First-principles data

- TiCr5 [C2/m], -0.8% biaxial strain in the (010) plane: HSE average DOS within approximately ±0.2 eV of the Fermi level 0.445 states/eV per atom, total energy per atom referenced to zero strain 1.255 meV/atom, half-trace of the in-plane stress tensor (compression negative) -2.587 GPa
- VWNbC3 [Amm2, no. 38]: HSE average DOS within approximately ±0.2 eV of the Fermi level 0.419 states/eV per atom
- Pt2HfSe6 [P-3m1, no. 164], under 8 GPa pressure: MGGAC average DOS within approximately ±0.2 eV of the Fermi level 0.103 states/eV per atom
- Al3PdZr2 [R-3m, no. 166]: WC average DOS within approximately ±0.2 eV of the Fermi level 0.994 states/eV per atom
- Ta2ZrC [Cmmm, no. 65], (001) plane strained biaxially by +1%: vdW-DF-cx average DOS within approximately ±0.2 eV of the Fermi level 0.519 states/eV per atom, mean Fermi speed 3.577 10⁵ m/s, total energy per atom referenced to zero strain 4.319 meV/atom, half-trace of the in-plane stress tensor (compression negative) 4.282 GPa
- AlIn2P2Sb [P-3m1, no. 164]: PBEsol+D3 average DOS within approximately ±0.2 eV of the Fermi level 0.384 states/eV per atom
- AlRu2Sc3 [P4/mmm, no. 123]: r2SCAN+D3(BJ) average DOS within approximately ±0.2 eV of the Fermi level 0.467 states/eV per atom
- BaPtBiO6 [P312], +1% uniaxial strain along [11-20], other dimensions held: HSE (remark: doubtful: the cells may differ in a second way, such as a distortion that only some of them made, so their differences needn't come from the stated change) average DOS within approximately ±0.2 eV of the Fermi level 0.500 states/eV per atom, total energy per atom referenced to zero strain -2.746 meV/atom, uniaxial stress (tension positive) 1.885 GPa
- La4Ca2Ge2ON [I4/mmm, no. 139]: GGA-PBEsol average DOS within approximately ±0.2 eV of the Fermi level 0.637 states/eV per atom, Hill-averaged shear modulus GH 42.65 GPa, VRH-averaged elastic modulus E 107.3 GPa, elastic constant C11 122.0 GPa, elastic constant C12 69.75 GPa, elastic constant C13 38.64 GPa
- Mn3LiS4F2 [P-3m1, no. 164]: MS-B86bl average DOS within approximately ±0.2 eV of the Fermi level 0.298 states/eV per atom, spin polarization around the Fermi energy 73.03 %, largest atomic spin magnetic moment 4.293 μ_B
- FeTa5 [P4/mmm, no. 123]: HSEsol average DOS within approximately ±0.2 eV of the Fermi level 0.741 states/eV per atom, spin polarization around the Fermi energy 14.65 %, Hill-averaged shear modulus GH 64.09 GPa, VRH-averaged elastic modulus E 173.4 GPa, elastic constant C11 291.3 GPa, elastic constant C12 134.8 GPa
- Ti3MoGe2 [P4/mmm]: r²SCAN average DOS within approximately ±0.2 eV of the Fermi level 0.623 states/eV per atom, orientationally averaged unscreened plasma frequency 3.478 eV, in-plane Drude plasma frequency 2.946 eV, c-axis Drude plasma frequency 4.351 eV, bulk resistivity × MFP, directional mean 15.72 10⁻¹⁶ Ω m², basal-plane ρλ 19.65 10⁻¹⁶ Ω m²